Computed values

Compound	Space group	System	Functional	Calculated min. direct gap [eV]
Rb4GeS4	P-43m	-4.5% biaxial strain in the (001) plane	PBEsol	2.416